At the GGA-PBEsol level, Al0.67Sc0.33N (wurtzite), Mg content 2.08% and Ti content 2.08% of cation sites (fully relaxed, single Al30Sc16TiMgN48 SQS, single domain) (remark: not checked against measurements) shows a stress-form piezoelectric constant (e33) of 2.83 C/m², a stress-form piezoelectric constant (e31) of -0.76 C/m², a stress-form piezoelectric constant (e15) of -0.23 C/m² and an e31,f piezoelectric coefficient of a substrate-clamped film of -2.93 C/m².

At the r²SCAN+rVV10 level, wurtzite AlN with Y on 8.33% of the cation sites ((0001) film at -3% biaxial strain, one quasi-random Al44Y4N48 cell, single domain) (remark: not checked against measurements) shows a stress-form piezoelectric constant (e33) of 1.14 C/m², a stress-form piezoelectric constant (e31) of -0.80 C/m², a stress-form piezoelectric constant (e15) of -0.60 C/m² and an e31,f piezoelectric coefficient of a substrate-clamped film of -1.16 C/m².

According to GGA-PBEsol, polar orthorhombic (Pca21) HfO2 with Sr on 3.12% of the cation sites and compensating vacancies on 1.56% of the O sites ((111) film at +2% biaxial strain, one quasi-random Hf31SrO63 cell, single domain, axis 1 the long one and 3 along the polarization as counted from fluorite) (remark: not checked against measurements) has a stress-form piezoelectric constant (e33) of -1.30 C/m², a stress-form piezoelectric constant (e31) of -2.23 C/m², a stress-form piezoelectric constant (e32) of -1.64 C/m², a stress-form piezoelectric constant (e15) of -0.45 C/m² and a stress-form piezoelectric constant (e24) of 0.56 C/m².

According to r²SCAN+rVV10, polar orthorhombic (Pca21) HfO2 with Gd on 3.12% of the cation sites, Sc on 3.12% of the cation sites and compensating vacancies on 1.56% of the O sites (stress-free, one quasi-random Hf30GdScO63 cell, single domain, axis 1 the long one and 3 along the polarization as counted from fluorite) (remark: not checked against measurements) has a stress-form piezoelectric constant (e33) of -1.29 C/m², a stress-form piezoelectric constant (e31) of -1.37 C/m², a stress-form piezoelectric constant (e32) of -1.30 C/m², a stress-form piezoelectric constant (e15) of -0.20 C/m² and a stress-form piezoelectric constant (e24) of 0.63 C/m².

At the r²SCAN+rVV10 level, w-AlN with 8.33% B on the cation sublattice, ordered as complete columns parallel to c (Al44B4N48 periodic cell, no epitaxial constraint, relaxed lattice, free of domain walls) (remark: not checked against measurements) shows a stress-form piezoelectric constant (e33) of 1.49 C/m², a stress-form piezoelectric constant (e31) of -0.55 C/m², a stress-form piezoelectric constant (e15) of -0.24 C/m² and an e31,f piezoelectric coefficient of a substrate-clamped film of -0.98 C/m².

At the GGA-PBEsol level, Ca-substituted wurtzite AlN, 12.5% on cation sites, with 4.17% of N sites vacant to compensate (fully relaxed, single Al42Ca6N46 SQS, single domain) (remark: not checked against measurements) shows a stress-form piezoelectric constant (e33) of 1.78 C/m², a stress-form piezoelectric constant (e31) of -0.66 C/m², a stress-form piezoelectric constant (e15) of -0.44 C/m² and an e31,f piezoelectric coefficient of a substrate-clamped film of -1.36 C/m².

At the r²SCAN+rVV10 level, AlN (wurtzite), Ca content 16.7% and Hf content 16.7% of cation sites ((0001)-oriented film at +1% biaxial strain, single Al32Ca8Hf8N48 special quasirandom structure, monodomain) (remark: not checked against measurements) shows a stress-form piezoelectric constant (e33) of 1.97 C/m², a stress-form piezoelectric constant (e31) of -0.64 C/m², a stress-form piezoelectric constant (e15) of -0.25 C/m² and an e31,f piezoelectric coefficient of a substrate-clamped film of -1.72 C/m².

According to r²SCAN, wurtzite-structure Al0.75Sc0.25N with 6.25% cation-site occupancy by silicon and 2.08% charge-compensating metal-site vacancies (fully relaxed, single Al32Sc12Si3N48 SQS, single domain) (remark: not checked against measurements) has a stress-form piezoelectric constant (e33) of 2.14 C/m², a stress-form piezoelectric constant (e31) of -0.56 C/m², a stress-form piezoelectric constant (e15) of -0.26 C/m² and an e31,f piezoelectric coefficient of a substrate-clamped film of -1.58 C/m².

According to LDA, polar orthorhombic (Pca21) ZrO2 with Ga on 6.25% of the cation sites and compensating vacancies on 1.56% of the O sites ((111) film at +1% biaxial strain, one quasi-random Zr30Ga2O63 cell, single domain, axis 1 the long one and 3 along the polarization as counted from fluorite) (remark: not checked against measurements) has a stress-form piezoelectric constant (e33) of -1.24 C/m², a stress-form piezoelectric constant (e31) of -0.54 C/m², a stress-form piezoelectric constant (e32) of -1.69 C/m², a stress-form piezoelectric constant (e15) of -0.10 C/m² and a stress-form piezoelectric constant (e24) of 1.09 C/m².

According to HSE, Te-substituted Pca2₁ Hf0.5Zr0.5O2, 6.25% of cation sites (zero stress, single Hf15Zr15Te2O64 SQS, single domain, axis 1 ∥ long axis, axis 3 ∥ P (fluorite reference)) (remark: not checked against measurements) has a stress-form piezoelectric constant (e33) of -0.96 C/m², a stress-form piezoelectric constant (e31) of -1.87 C/m², a stress-form piezoelectric constant (e32) of -1.29 C/m², a stress-form piezoelectric constant (e15) of -0.34 C/m² and a stress-form piezoelectric constant (e24) of 0.57 C/m².

At the GGA-PBEsol level, wurtzite GaN with Ge on 12.5% of the cation sites and compensating vacancies on 4.17% of the cation sites (stress-free, one quasi-random Ga40Ge6N48 cell, single domain) (remark: not checked against measurements) shows a stress-form piezoelectric constant (e33) of 0.78 C/m², a stress-form piezoelectric constant (e31) of -0.38 C/m², a stress-form piezoelectric constant (e15) of -0.29 C/m² and an e31,f piezoelectric coefficient of a substrate-clamped film of -0.57 C/m².

According to r²SCAN+rVV10, w-AlN:La with La at 16.7% of cation sites ((0001)-oriented film at +3% biaxial strain, single Al40La8N48 special quasirandom structure, monodomain) (remark: not checked against measurements) has a stress-form piezoelectric constant (e33) of 1.69 C/m², a stress-form piezoelectric constant (e31) of -0.43 C/m², a stress-form piezoelectric constant (e15) of -0.37 C/m² and an e31,f piezoelectric coefficient of a substrate-clamped film of -1.05 C/m².